Calculated properties

Crystal; System; Method; Remark; Q_Bader of Ga (ground state) [e]; Q_Bader of Ga (final state, incl. core-hole charge) [e]; Full span of initial-state Ga 2p3/2 XPS shifts within the set of like atoms (highest − lowest) [eV]
bare β-Ga2O3(010); "surface Ga atom (bonded to 3 O, and to N of the adsorbate; level with the adsorbate-free surface's top heavy atom; one of 2 alike) beside the adsorbed product of the step Hf(NMe2)4 → Hf(NMe2)3* + NMe2*, coverage 0.73 per nm²"; r2SCAN on r2SCAN+rVV10 geometries; "the surface is metastable, as it has a lower form; the product may have lower forms"; 1.83; 2.19; 0.07